First-principles data

Al(CH₃)₂Cl* → Al(CH₃)Cl* + CH₃* on the (110) face of NiAl, Al/Ni-terminated, with 3.7 Cp nm⁻² preadsorbed, 1.64 nm² surface supercell by harmonic transition-state theory on optB88-vdW//rev-vdW-DF2 (remark: the same calculation in rev-vdW-DF2 missed its lab check on clean surfaces' barriers; may be too fast, as any rise to the separated fragments isn't counted) => log10 of the forward rate constant in s⁻¹ at 200 °C 0.7, log10 of the forward rate constant in s⁻¹ at 300 °C 2.4, log10 of the forward rate constant in s⁻¹ at 400 °C 3.7, decadic logarithm of the reactive sticking coefficient at 300 °C in the absence of blocking by the layer -8.0
reaction Ru(cod)(CO)3* + O* → Ru(cod)(CO)2* + CO2* on Ru(0001) precovered with 7.5 O per nm², 1.59 nm² cell, cod: 1,5-cyclooctadiene by harmonic transition-state theory on optB88-vdW//rev-vdW-DF2 (remark: the same calculation in rev-vdW-DF2 missed its lab check on clean surfaces' barriers; a ligand is bound by another atom than usual; the barrier may be too low, as DFT didn't follow the whole path; DFT didn't follow the whole path; may be too fast, as any rise to the separated fragments isn't counted) => log10 of the site-normalized forward rate constant in s⁻¹ at unit coverages, 200 °C -5.8, log10 of the site-normalized forward rate constant in s⁻¹ at unit coverages, 300 °C -2.4, log10 of the site-normalized forward rate constant in s⁻¹ at unit coverages, 400 °C 0.0
H loss from cyclo[C(CHCH₂)CHCHCHCH]* to the surface, giving cyclo[C(CHCH)CHCHCHCH]* + H*, on Al/Ru-terminated RuAl(110) by harmonic transition-state theory on r2SCAN+rVV10//rev-vdW-DF2 (remark: the same calculation in rev-vdW-DF2 missed its lab check on barriers; the slab's lower magnetic state isn't used) => log10 of the forward rate constant in s⁻¹ at 200 °C 11.4, log10 of the forward rate constant in s⁻¹ at 300 °C 11.8, log10 of the forward rate constant in s⁻¹ at 400 °C 12.0, 300 °C reverse rate constant per site at unit coverages, log10(k/s⁻¹) 8.4
the reaction cyclo[CH2CH2CH2CH2CH2CH2CH2CH2]* → cyclo[CH2CH2CH2CH2CH2CH2CH2CH]* + H* on Rh(100) by harmonic transition-state theory on optB88-vdW//rev-vdW-DF2 (remark: the same calculation in rev-vdW-DF2 missed its lab check on barriers) => log10 of the forward rate constant in s⁻¹ at 200 °C 8.6, log10 of the forward rate constant in s⁻¹ at 300 °C 9.3, log10 of the forward rate constant in s⁻¹ at 400 °C 9.9, 300 °C reverse rate constant per site at unit coverages, log10(k/s⁻¹) 8.9, log10 of the reaction probability per incident gas molecule at 300 °C 0.0
reaction IrCp(CO)2* → Ir(cyclo[CCHCHCHCH])(CO)2* + H* on Ir(211) precovered with 7.7 CO per nm², 1.82 nm² surface supercell by harmonic transition-state theory on optB88-vdW//rev-vdW-DF2 (remark: the same calculation in rev-vdW-DF2 missed its lab check on clean surfaces' barriers; an adsorbate's ring lies on the surface, and has nearly left its metal; an adsorbed state may be short-lived; may be too fast, as any rise to the separated fragments isn't counted) => log10 of the forward rate constant in s⁻¹ at 200 °C 5.0, log10 of the forward rate constant in s⁻¹ at 300 °C 6.5, log10 of the forward rate constant in s⁻¹ at 400 °C 7.6
the reaction Mo(PhEt)2* + O* → Mo(cyclo[C(CHCH3)CHCHCHCHCH])(PhEt)* + OH* on Mo(111), PhEt: ethylbenzene by harmonic transition-state theory on optB88-vdW//rev-vdW-DF2 (remark: the same calculation in rev-vdW-DF2 missed its lab check on barriers; an adsorbate's ring lies on the surface, and has nearly left its metal) => log10 of the site-normalized forward rate constant in s⁻¹ at unit coverages, 200 °C 5.2, log10 of the site-normalized forward rate constant in s⁻¹ at unit coverages, 300 °C 6.3, log10 of the site-normalized forward rate constant in s⁻¹ at unit coverages, 400 °C 7.2
reaction Ti(CH3CH(CH3)O)3(CH3C(CH3)O)* → Ti(CH3CH(CH3)O)3* + CH3C(CH3)O* on Si/Ti-terminated C54-TiSi2(131) (axes a < b < c) by harmonic transition-state theory on rev-vdW-DF2 (remark: this method missed its lab check on barriers) => log10 of the forward rate constant in s⁻¹ at 200 °C 5.1, log10 of the forward rate constant in s⁻¹ at 300 °C 6.5, log10 of the forward rate constant in s⁻¹ at 400 °C 7.5, 300 °C reverse rate constant per site at unit coverages, log10(k/s⁻¹) -5.6
Si₃H₈* → SiH₃SiH₂* + SiH₃* on silicon-terminated tetragonal WSi₂(112) with 4.0 preadsorbed N(CH₃)₂/nm², 1.24 nm² surface supercell by harmonic transition-state theory on r2SCAN+rVV10//rev-vdW-DF2 (remark: the same calculation in rev-vdW-DF2 missed its lab check on clean surfaces' barriers) => log10 of the forward rate constant in s⁻¹ at 200 °C -6.9, log10 of the forward rate constant in s⁻¹ at 300 °C -3.8, log10 of the forward rate constant in s⁻¹ at 400 °C -1.7, 300 °C reverse rate constant per site at unit coverages, log10(k/s⁻¹) -8.4, decadic logarithm of the reactive sticking coefficient at 300 °C in the absence of blocking by the layer -16.9
the reaction cyclo[C(CH3)N(CH3)SiHN(CH3)]* → cyclo[C(CH3)N(CH3)SiN(CH3)]* + H* on Ni(111) by harmonic transition-state theory on rev-vdW-DF2 (remark: this method missed its lab check on barriers; the barrier may be far too high, as the top wasn't joined to the reactant; no saddle, as the path falls straight to the products) => log10 of the forward rate constant in s⁻¹ at 200 °C 9.1, log10 of the forward rate constant in s⁻¹ at 300 °C 9.6, log10 of the forward rate constant in s⁻¹ at 400 °C 9.9, 300 °C reverse rate constant per site at unit coverages, log10(k/s⁻¹) 5.8
reaction Al(CH3)* → Al* + CH3* on Al/Rh-terminated RhAl(110) precovered with 15.8 Al per nm², 1.01 nm² surface supercell by harmonic transition-state theory on RPBE//rev-vdW-DF2 (remark: the surface itself rearranges) => log10 of the forward rate constant in s⁻¹ at 200 °C 2.7, log10 of the forward rate constant in s⁻¹ at 300 °C 4.3, log10 of the forward rate constant in s⁻¹ at 400 °C 5.5, 300 °C reverse rate constant per site at unit coverages, log10(k/s⁻¹) 6.5
reaction AlH2(iPr-amd)* → AlH2* + iPr-amd* on Al-terminated Ni2Al3(10-11), iPr-amd: N,N'-diisopropylacetamidinate by harmonic transition-state theory on rev-vdW-DF2 (remark: this method missed its lab check on barriers) => log10 of the forward rate constant in s⁻¹ at 200 °C 2.6, log10 of the forward rate constant in s⁻¹ at 300 °C 4.5, log10 of the forward rate constant in s⁻¹ at 400 °C 5.9, 300 °C reverse rate constant per site at unit coverages, log10(k/s⁻¹) -0.5, log10 of the reaction probability per incident gas molecule at 300 °C 0.0
decomposition of chemisorbed or physisorbed CH₃CH₂CH₂CH₃ to surface-bound CH₃CH₂CH₂CH₂ and H on Co/Si-terminated CoSi₂(110) by harmonic transition-state theory on optB88-vdW//rev-vdW-DF2 (remark: the same calculation in rev-vdW-DF2 missed its lab check on barriers) => log10 of the forward rate constant in s⁻¹ at 200 °C 1.7, log10 of the forward rate constant in s⁻¹ at 300 °C 3.5, log10 of the forward rate constant in s⁻¹ at 400 °C 4.8, 300 °C reverse rate constant per site at unit coverages, log10(k/s⁻¹) 4.7, log10 of the reaction probability per incident gas molecule at 300 °C -7.7
reaction Cu(cyclo[CCHCHCHCH])* → Cu* + cyclo[CCHCHCHCH]* on Al/Cu-terminated η2-CuAl(001) (axes b < c < a) by harmonic transition-state theory on r2SCAN+rVV10//rev-vdW-DF2 (remark: the same calculation in rev-vdW-DF2 missed its lab check on barriers) => log10 of the forward rate constant in s⁻¹ at 200 °C 3.7, log10 of the forward rate constant in s⁻¹ at 300 °C 5.2, log10 of the forward rate constant in s⁻¹ at 400 °C 6.3, 300 °C reverse rate constant per site at unit coverages, log10(k/s⁻¹) 8.9
reaction CCHCC* → CHCC* + C* on Al/Cu-terminated θ-CuAl₂(101) by harmonic transition-state theory on RPBE//rev-vdW-DF2 (remark: the surface itself rearranges) => log10 of the forward rate constant in s⁻¹ at 200 °C 3.3, log10 of the forward rate constant in s⁻¹ at 300 °C 5.1, log10 of the forward rate constant in s⁻¹ at 400 °C 6.4, 300 °C reverse rate constant per site at unit coverages, log10(k/s⁻¹) 3.1
CH₃CHC(ads) → CH₂CHC(ads) + H(ads) on the Pt(111) surface by harmonic transition-state theory on optB88-vdW//rev-vdW-DF2 (remark: the same calculation in rev-vdW-DF2 missed its lab check on barriers) => log10 of the forward rate constant in s⁻¹ at 200 °C 4.3, log10 of the forward rate constant in s⁻¹ at 300 °C 5.8, log10 of the forward rate constant in s⁻¹ at 400 °C 6.9, 300 °C reverse rate constant per site at unit coverages, log10(k/s⁻¹) 7.4
Ni(CO)₄* → Ni(CO)₃* + CO* on NiSi₂(111) with Si termination and a CO precoverage of 5.2 per nm², 1.15 nm² surface supercell by harmonic transition-state theory on r2SCAN+rVV10//rev-vdW-DF2 (remark: the same calculation in rev-vdW-DF2 missed its lab check on clean surfaces' barriers; the surface itself rearranges; may be too fast, as any rise to the separated fragments isn't counted) => log10 of the forward rate constant in s⁻¹ at 200 °C 6.1, log10 of the forward rate constant in s⁻¹ at 300 °C 7.0, log10 of the forward rate constant in s⁻¹ at 400 °C 7.7